Compound	Space group	Case	Method	Remark	Result	measured
cubic Hf-Ni compound HfNi5	F-43m, no. 216	-	rVV10	-	net magnetization 0.00 Bohr magnetons per atom	-
ScZr2N3	-	(10-10) film, about 11 Å thick ({211} on the underlying cubic axes), with O for the outermost N	DFT (r2SCAN)	-	density of states within about 0.2 eV of the Fermi energy 0.343 states/eV per atom	-
tetragonal nickel zinc silicide Ni9ZnSi2	P4/mmm, no. 123	neutral Zn on the Si site, cell size N_atoms = 48	r²SCAN+rVV10	-	density of states within about 0.4 eV of the Fermi energy 0.659 states/eV per atom; spin polarisation near the Fermi level -45.68 %; net μ_spin per cell 10.32 Bohr magnetons; highest spin moment of any atom 0.477 Bohr magnetons	-
tetragonal Sr-Pd-Au-Ga compound Sr2Pd4AuGa3	P-4m2, no. 115	neutral Au self-interstitial, cell size N_atoms = 30	HSE12s	doubtful: a label or description may not fit the structure that was computed	density of states within about 0.4 eV of the Fermi energy 0.358 states/eV per atom	-
Ba3Sr3SnPb2Ge3	C2	-	optB86b-vdW	doubtful: it includes the strain energy of another functional's geometry	formation energy -0.64 eV atom⁻¹	-
MgHgZnS3	P3m1	neutral Mg interstitial, 48-atom cell, from the pure elements	hybrid DFT (HSE06)	doubtful: it includes the strain energy of another functional's geometry	formation enthalpy 0.60 eV	-
cubic hafnium cobalt boride Hf2Co6B	Fm-3m, no. 225	(111) slab, 4.3-Å-thick slab	PBEsol+SOC	-	work function Φ 4.81 eV	-
In2AsSb	Pm	Si substituting for Sb (site 3 of 3), 1 in 6	hybrid DFT (HSE06)	doubtful: it includes the strain energy of another functional's geometry	substitutional energy 1.40 eV	-
trigonal iron silicide Fe5Si	P-3m1, no. 164	Si-site Sn, 1 of 6 replaced	DFT (PBEsol)	-	substitutional energy 2.13 eV	-
trigonal tantalum molybdenum arsenide TaMoAs2	P-3m1, no. 164	(10-10) slab, 11.5-Å-thick slab	DFT (PBEsol)	-	density of states within about 0.2 eV of the Fermi energy 0.547 states/eV per atom	-
monoclinic barium titanium vanadium oxide BaTiV2O8	C2/m, no. 12	(110) slab, 14.1-Å-thick slab	DFT (LDA)	-	ionization potential 5.27 eV	-
triclinic Ni-Fe-Co-Pt compound Ni6Fe4CoPt	P1, no. 1	-	DFT (r2SCAN)	-	density of states within about 0.4 eV of the Fermi energy 0.755 states/eV per atom; spin polarisation near the Fermi level -62.87 %; highest spin moment of any atom 3.063 Bohr magnetons; energy of mixing ΔE_mix (reference states: Ni3Fe2Co and Ni3Fe2Pt, both in space group Cm) 4.989 meV atom⁻¹	-
CaMg5La4	P4/mmm	-	SOGGA	doubtful: it includes the strain energy of another functional's geometry	formation energy -0.07 eV atom⁻¹	-
Nb5Bi	C2/m	-	DFT (r2SCAN)	-	unit-cell parameter a 4.643 Å; b-axis lattice constant 13.87 Å; lattice parameter c 3.544 Å	-
cubic titanium iron silicide TiFe2Si	Fm-3m, no. 225	(110) slab, 4.0-Å-thick slab	DFT (LDA)	doubtful	work function Φ 4.36 eV	-
Cr4InGeC2	P-6m2	-	DFT (LDA)	-	density of states within about 0.4 eV of the Fermi energy 1.008 states/eV per atom	-
monoclinic cesium calcium manganese chloride CsCaMnCl6	C2, no. 5	Cl-site O (site 1 of 3), 1 of 18 replaced	DFT (r2SCAN)	-	unit-cell parameter a 6.770 Å; b-axis lattice constant 11.27 Å; lattice parameter c 7.588 Å; average distance from the dopant atom to the nearest neighboring atom 1.692 Å; change in average atomic volume -4.048 %	-
8H-SiC	P63mc	Sn substituting for Si (site 4 of 4), 3.12% Sn	DD-r²SCANH	-	computed largest energy gap near the Fermi level 2.922 eV; computed occupied-unoccupied gap 2.922 eV	undoped SiC (8H, P63mc): band gap = 2.86 eV (indirect, exciton gap)
tetragonal CsClF	I4/mmm, no. 139	(110) slab, 9.0-Å-thick slab	DFT (r2SCAN)	-	computed direct gap Eg,dir 3.489 eV	-
monoclinic Sr-Ag compound Sr3Ag11	C2/m, no. 12	-	optB86b-vdW	-	density of states within about 0.4 eV of the Fermi energy 0.337 states/eV per atom	-
tetragonal cadmium mercury sulfide CdHg3S4	I-42m, no. 121	-	hybrid DFT (HSE06)	-	computed largest energy gap near the Fermi level 0.800 eV; computed occupied-unoccupied gap 0.800 eV	-
W2Mo2S3Te5	P3m1	-	rVV10	-	elastic constant C33 54.64 GPa; elastic constant C44 14.95 GPa; Poisson's ratio νH in the Hill approximation 0.235	-
monoclinic Mg-Pt-Zn compound Mg3Pt4Zn	C2/m, no. 12	-	SCAN+rVV10	-	density of states within about 0.4 eV of the Fermi energy 0.230 states/eV per atom	-
ScOF	Pnma	N substituting for O, 1 in 16	hybrid DFT (HSE06)	-	substitutional energy 6.01 eV	-
trigonal Co-Ag-Cu compound CoAg3Cu2	P3m1, no. 156	(11-20) slab, 8.2-Å-thick slab	DFT (PBEsol)	-	work function Φ 4.34 eV	-
monoclinic Bi3Y6TeSe2	C2/m, no. 12	(010) slab, 12.8-Å-thick slab	DFT (PBEsol)	-	density of states within about 0.2 eV of the Fermi energy 0.577 states/eV per atom	-
cubic strontium titanium tantalum oxide Sr2TiTaO6	Fm-3m, no. 225	neutral N at an interstitial site, cell size N_atoms = 30	BEEF-vdW	-	density of states within about 0.4 eV of the Fermi energy 0.326 states/eV per atom	-
Sn2GeSi	I-42d	-	DFT (r2SCAN)	-	V/N 28.0 A^3/atom	-
rhombohedral tin bismuth lead oxide SnBi2PbO6	R3, no. 146	-	rMS-RPBEl	doubtful: it includes the strain energy of another functional's geometry	formation energy -1.06 eV atom⁻¹	-
CaZrMn4Si4	P4/mmm	Pb substituting for Si (site 2 of 2), 1 in 16	hybrid DFT (HSE06)	-	density of states within about 0.4 eV of the Fermi energy 0.286 states/eV per atom; net μ_spin per cell 61.42 Bohr magnetons; highest spin moment of any atom 4.059 Bohr magnetons	-
hexagonal SnTi4N2O	P-6m2, no. 187	neutral Ti vacancy defect (3-fold site), cell size N_atoms = 32	DFT (r2SCAN)	-	density of states within about 0.4 eV of the Fermi energy 0.484 states/eV per atom	-
monoclinic In5As4Sb	Cm, no. 8	neutral In vacancy defect (next to 4 As), cell size N_atoms = 30	vdW-DF-C09	doubtful	net μ_spin per cell 0.005 Bohr magnetons; highest spin moment of any atom 0.001 Bohr magnetons	-